DFT results

formula & symmetry & case & theory & remark & result \\
\hline
bare TiN(100) surface with no adsorbates & - & band of the Ti-N stretch of N bonded to Hf and five Ti (mixed with the motion of the slab's own bonds; one mode per cell) at the reacting site after the step HfCl4 → HfCl3* + Cl*, 1.2 nm² cell & r²SCAN+rVV10 & such values missed their lab check in r2SCAN+rVV10; the product may have lower forms & harmonic vibrational wavenumber ν̃ 485 cm^-1 \\
amorphous Al$_2$O$_3$ with a surface OH density of 7.2 nm⁻² & - & band of the Al-O stretch of OH bonded to Al (mixed with the antisymmetric Al-O stretch of OH bonded to three Al; the 3rd highest in wavenumber of 3 such; one mode per cell), 1.1 nm² cell & r²SCAN+rVV10 & such values missed their lab check in r2SCAN+rVV10; one small patch, and a learned potential made the glass; less sure, as it couples to atoms that were held & harmonic vibrational wavenumber ν̃ 678 cm^-1 \\
cubic BAs & - & hydrogen interstitial, charge -1, C3v symmetry, local vibrational mode: the highest of 4, mainly a stretch of B-H & RPBE at r²SCAN's lattice & - & ω$_{harm}$ (64-site cell, 1 k-point) 2234 cm^-1 \\
cubic Y$_2$O$_3$ & Ia$\bar{3}$ & defect pair of aluminum replacing yttrium and germanium replacing yttrium, charge +1, C1 symmetry, local vibrational mode: the only one found about its light atoms, mostly of atoms other than the defect's Al & HSE06 at r²SCAN's lattice & its lab check passed, but had no case like this; may lie within the host's longitudinal optical band & ω$_{harm}$ 638 cm^-1 \\
α-cristobalite SiO$_2$(101) with a single-silanol density of 4.9 nm⁻² & - & band of the bend of OH bonded to Si (mixed with the Si-O stretch of OH bonded to Si; motion of the slab's own bonds; the 3rd highest in wavenumber of 3 such; 3 modes per cell) at the reacting site after the step O-H* + RuCpEt(CO)2 → O-Ru(C5H5)(CO)2* + C2H6, 1.6 nm² cell & rev-vdW-DF2 & such values missed their lab check in r2SCAN+rVV10; the product may have lower forms & ω$_{harm}$ (intensity-weighted mean) 872 cm^-1 \\
Ge(111) with 100% of its topmost atoms present as Ge–H (one H each) & - & band of the bend of GeH bonded to three Ge (8 modes per cell) at the reacting site after the step Ge-H* + MoO2Cl2 → Ge-MoO2Cl* + HCl, 1.2 nm² cell & r²SCAN+rVV10 & the product may have lower forms & ω$_{harm}$ (intensity-weighted mean) 571 cm^-1; ω$_{harm}$ (D in place of H) 408 cm^-1 \\
zinc-blende InP & F-43m & Be on In's site next to Si on In's site, charge 0, Cs symmetry, local vibrational mode: the 3rd highest of 12 found about its light atoms & RPBE at r²SCAN's lattice & further local modes may be missing; the cell may be too small & ω$_{harm}$ (64-site cell, 1 k-point) 413 cm^-1 \\
W(110) with no preadsorbed species & - & band of the C-H stretch of CH bonded to two C and two W (mixed with the C-H stretch of CH bonded to two C and W; 2 modes per cell) at the reacting site after the step RuCp2 → Ru(C5H5)* + C5H5*, 1.1 nm² cell & r²SCAN+rVV10 & such values missed their lab check in r2SCAN+rVV10; the product may have lower forms & ω$_{harm}$ (intensity-weighted mean) 3160 cm^-1; ν$_{anh}$ (Morse estimate) 3029 cm^-1; ω$_{harm}$ (D in place of H) 2330 cm^-1 \\
ordered Hf$_{0.5}$Zr$_{0.5}$O$_2$ & Pc & defect pair of nitrogen replacing oxygen and silicon replacing hafnium, polar orthorhombic phase, Hf and Zr in alternate (001) planes, charge +3, at a 3-fold site of O, C1 symmetry, local vibrational mode: the 2nd highest of 2 & r²SCAN & its lab check passed, but had no case like this & ω$_{harm}$ 843 cm^-1; harmonic LVM frequency ω with ³⁰Si instead of ²⁸Si as the defect Si atom 834 cm^-1; harmonic frequency ω with an O atom 1.69 Å away from the defect's Si labeled as ¹⁸O instead of ¹⁶O 827 cm^-1 \\
hexagonal La2O3 & P-3m1 & C on La's site, charge +1, at a 4-fold site of O, 4-fold site of O and a 4-fold site of O, C1 symmetry, local vibrational mode: the 5th highest of 6, mostly of atoms other than the defect's C & r²SCAN & its lab check passed, but had no case like this; the structure may be metastable in r2SCAN & ω$_{harm}$ 661 cm^-1; harmonic vibrational wavenumber after ¹²C → ¹³C isotopic substitution of the defect's C 660 cm^-1 \\
bixbyite Sc$_2$O$_3$ & - & defect pair of aluminum replacing scandium and nitrogen replacing oxygen, charge +4, C1 symmetry, local vibrational mode: the 2nd highest of 6 found about its light atoms, an asymmetric O-N-O stretch & r²SCAN & its lab check passed, but had no case like this & ω$_{harm}$ 1067 cm^-1; harmonic frequency ω with nitrogen-15 substituted for the defect's nitrogen-14 atom 1046 cm^-1 \\
bare Al(111) & - & band of the Al-Cl stretch of Cl bonded to Al and Mo (2 modes per cell) at the reacting site after the step MoCl5 → MoCl4* + Cl*, 1.1 nm² cell & r²SCAN+rVV10 & such values missed their lab check in r2SCAN+rVV10; the product may have lower forms & ω$_{harm}$ (intensity-weighted mean) 324 cm^-1 \\
hydroxylated m-HfO$_2$(001) surface at a bridging OH coverage of 7.6 nm⁻² & - & band of the antisymmetric Hf-O stretch of OH bonded to two Hf (mixed with the symmetric Hf-O stretch of OH bonded to two Hf; Hf-O stretch of OH bonded to two Hf; 2 modes per cell) at the reacting site after the step O-H* + O-HfCl3* → (O)2HfCl2* + HCl (earlier: HfCl4 binds at O-H and loses Cl as HCl; one surface proton had also moved), 1.1 nm² cell & r²SCAN+rVV10 & such values missed their lab check in r2SCAN+rVV10; the product may have lower forms; less sure, as it couples to atoms that were held & ω$_{harm}$ (intensity-weighted mean) 525 cm^-1; ω$_{harm}$ (D in place of H) 497 cm^-1 \\
β-Si3N4(0001) with 6.0 NH2 and 6.0 NH per nm² & - & band of the bend of NH bonded to two Si (the lower in wavenumber of 2 such; one mode per cell) at the reacting site after the step N-H* + N-Hf(NH2)3* → (N)2Hf(NH2)2* + NH3 (earlier: HfCl4 binds at N-H and loses Cl as HCl, then NH3 replaces the grafted group's Cl with NH2, releasing HCl (three times)), 1.5 nm² cell & r²SCAN+rVV10 & such values missed their lab check in r2SCAN+rVV10; the product may have lower forms; less sure, as it couples to atoms that were held & harmonic vibrational wavenumber ν̃ 703 cm^-1 \\
Si(100)-(2×1)-H phase with all dimers doubly occupied as H–Si–Si–H & - & band of the Si-H stretch of SiH bonded to three Si (the 3rd highest in wavenumber of 3 such; one mode per cell) at the reacting site after the step Si-H* + Ir(acac)3 → Si-Ir(acac)2* + Hacac, 1.2 nm² cell & r²SCAN+rVV10 & the product may have lower forms & harmonic vibrational wavenumber ν̃ 2129 cm^-1; ν$_{anh}$ (Morse estimate) 2048 cm^-1; ω$_{harm}$ (D in place of H) 1531 cm^-1 \\
Rh(111) with no preadsorbed species & - & band of the antisymmetric Ru-C stretch of CH bonded to two C and Ru (mixed with the skeletal bend at CH bonded to two C and Ru; 2 modes per cell) at the reacting site after the step RuCp2 → Ru(C5H5)* + C5H5*, 1.0 nm² cell & r²SCAN+rVV10 & such values missed their lab check in r2SCAN+rVV10; the product may have lower forms & ω$_{harm}$ (intensity-weighted mean) 325 cm^-1; ω$_{harm}$ (D in place of H) 303 cm^-1 \\
Ru(0001) with no preadsorbed species & - & band of the C-C stretch of CH bonded to two C and Ru (mixed with the C-C stretch of CH bonded to two C; the lower in wavenumber of 2 such; one mode per cell) at the reacting site before the step C5H5* + H* → CpH (earlier: CpH dissociates at a bond to H), 1.0 nm² cell & GGA-PBEsol & such values missed their lab check in r2SCAN+rVV10 & harmonic vibrational wavenumber ν̃ 992 cm^-1 \\
4H-SiC & - & defect pair of arsenic replacing silicon and phosphorus replacing silicon, 4H polytype, charge 0, Cs symmetry, local vibrational mode: the 2nd highest of 2, mostly of atoms other than the defect's P, in a phonon gap & r²SCAN & its lab check passed, but had no case like this; the structure may be metastable in r2SCAN & ω$_{harm}$ 650 cm^-1 \\
GaN & - & defect pair of calcium replacing gallium and sulfur replacing nitrogen, charge 0, C3v symmetry, local vibrational mode: the 2nd highest of 2, mainly a stretch of Ga-S, degenerate, in a phonon gap & r²SCAN & its lab check passed, but had no case like this & ω$_{harm}$ 412 cm^-1; harmonic wavenumber ω for the ³⁴S-labeled defect (³⁴S replacing its own ³²S) 403 cm^-1 \\
half a monolayer of O in threefold-hollow sites on Mo(110), 2×1 & - & band of the rock of NH2 bonded to two Mo (mixed with the twist of NH2 bonded to two Mo; the higher in wavenumber of 2 such; one mode per cell) at the reacting site after the step NH3 → NH2* + H* (NH3 dissociates at a bond to H), 1.1 nm² cell & r²SCAN+rVV10 & such values missed their lab check in r2SCAN+rVV10; the product may have lower forms & harmonic vibrational wavenumber ν̃ 723 cm^-1; ω$_{harm}$ (D in place of H) 527 cm^-1 \\
iridium(111) carrying a quarter monolayer of oxygen in fcc hollows, (2×2) & - & band of the rock of CH2 bonded to C and Ir (mixed with the skeletal bend at C bonded to three C and Pt; one mode per cell) at the reacting site after the step Pt(MeCp)Me3 → C9H15Pt* + H* (Pt(MeCp)Me3 dissociates at a C-H bond of the ring's methyl), 1.0 nm² cell & rev-vdW-DF2 & such values missed their lab check in r2SCAN+rVV10; the product may have lower forms; less sure, as it couples to atoms that were held & harmonic vibrational wavenumber ν̃ 335 cm^-1 \\
amorphous InGaZnO4 with 6.9 OH per nm² & - & band of the O-H stretch of OH bonded to Ga (one mode per cell) at the reacting site after the step O-H* + SiMe3(NMe2) → O-SiMe3* + HNMe2, 1.2 nm² cell & rev-vdW-DF2 & such values missed their lab check in r2SCAN+rVV10; one small patch, and a learned potential made the glass; the product may have lower forms & harmonic vibrational wavenumber ν̃ 3665 cm^-1 \\
MgO & - & defect pair of aluminum replacing magnesium and the hydrogen interstitial, charge 0, Cs symmetry, local vibrational mode: the 4th highest of 4, mainly a stretch of O-Al & r²SCAN & its lab check passed, but had no case like this; may lie within the host's longitudinal optical band & ω$_{harm}$ 737 cm^-1; harmonic frequency ω with an O atom 1.79 Å away from the defect's Al labeled as ¹⁸O instead of ¹⁶O 727 cm^-1 \\
AlAs & - & defect pair of carbon replacing arsenic and oxygen replacing arsenic, charge 0, Cs symmetry, local vibrational mode: the highest of 12 found about its light atoms, mainly a stretch of Al-C & RPBE at r²SCAN's lattice & further local modes may be missing & ω$_{harm}$ (64-site cell, 1 k-point) 678 cm^-1 \\